First-principles data

Q: What does HSE06+D3 give for In$_2$Al$_5$GaTe$_2$Se$_2$S$_4$ [No. 8]?
A: The theoretical E$_{gap}$ is 1.0 eV.

Q: What does HSE06 give for the (100) surface of Ti5PtZn2 [I4/mmm] (7.6 Å film)?
A: The theoretical E$_{gap}$ is 0.0 eV.

Task: estimate the HSE06 result for ScAgSe2 [P212121].
Answer: theoretical E$_{gap}$ 1.7 eV

Q: What does PBEsol give for the W-Rh compound WRh$_5$ [No. 38]?
A: The theoretical E$_{gap}$ is 0.0 eV.

Q: What does PBEsol give for a (11$\bar{2}$0) slab of Ir-Co-Zn compound Ir$_2$CoZn [No. 160] (6.7 Å film)?
A: The theoretical E$_{gap}$ is 0.0 eV.

Task: estimate the HSE06 result for the Zr-Au-Al-Ga compound Zr$_2$Au$_2$AlGa [No. 115].
Answer: theoretical E$_{gap}$ 0.9 eV

Q: What does r2SCANh give for arsenic(III) selenide [No. 62]?
A: The theoretical E$_{gap}$ is 1.4 eV.
When As2Se3 (phase not stated) is measured, the optical gap is 1.78 eV (single crystal, 298 K, photon energy where absorption coefficient is 100 cm-1).

Q: What does r2SCAN give for the Hf-Zr-Ti-Rh compound Hf$_4$Zr$_3$Ti$_3$Rh$_2$ [No. 166]?
A: The theoretical E$_{gap}$ is 0.0 eV.

Q: What does MS1 give for the V-Ni compound VNi$_5$ [No. 12]?
A: The theoretical E$_{gap}$ is 0.0 eV.

Task: estimate the HSE06 result for tantalum chromium tungsten nitride (Ta$_2$CrWN$_2$) [No. 99].
Answer: theoretical E$_{gap}$ 0.0 eV

Q: What does HSE06 give for the Nb-W-Mo compound NbW$_4$Mo [No. 38]?
A: The theoretical E$_{gap}$ is 0.0 eV.

Task: estimate the r2SCAN result for the (010) surface of Pb3SnSe2Te2 [Cm] (4.4 Å film).
Answer: theoretical E$_{gap}$ 1.5 eV

Task: estimate the HSE06 result for a (10$\bar{1}$0) slab of barium copper arsenide (BaCu$_4$As$_2$) [No. 166] (6.0 Å film).
Answer: theoretical E$_{gap}$ 0.0 eV

Q: What does HSE06 give for the (001) surface of Mg2PdAu8 [C2/m] (6.2 Å film)?
A: The theoretical E$_{gap}$ is 0.0 eV.

Q: What does HSE06 give for the magnesium boronitride(0001) surface [No. 176] (6.7 Å film)?
A: The theoretical E$_{gap}$ is 3.1 eV.

Q: What does r2SCAN+SOC give for HgZn$_2$S$_2$Te [No. 44]?
A: The theoretical E$_{gap}$ is 0.5 eV.

Q: What does r2SCAN give for a (100) slab of barium calcium rhenium oxide (Ba$_2$CaReO$_6$) [No. 87] (5.9 Å film)?
A: The theoretical E$_{gap}$ is 0.0 eV.

Q: What does HSE06+D3(BJ) give for a free-standing 2D crystal of iron nickel telluride (FeNiTe) [No. 164] (2 layers)?
A: The theoretical E$_{gap}$ is 0.0 eV.

Q: What does r2SCAN give for the Sr-Ir-In compound SrIr$_2$In$_2$ [No. 139]?
A: The theoretical E$_{gap}$ is 0.0 eV.

Task: estimate the PBEsol result for RuRh2Co [P4/mmm].
Answer: theoretical E$_{gap}$ 0.0 eV

Task: estimate the HSE06 result for a (11$\bar{2}$0) slab of Mg-Au-Ag-Al compound Mg$_2$Au$_4$AgAl [No. 166] (6.8 Å film).
Answer: theoretical E$_{gap}$ 0.0 eV

Task: estimate the evGW0@r2SCAN result for Ag2Al2S3Te [C2].
Answer: theoretical E$_{gap}$ 2.9 eV

Task: estimate the MN12-SX result for cesium magnesium thallium fluoride (CsMgTlF$_4$) [No. 107].
Answer: theoretical E$_{gap}$ 5.3 eV

Task: estimate the r2SCAN result for the (110) surface of VIrCuGa [F-43m] (6.3 Å film).
Answer: theoretical E$_{gap}$ 0.0 eV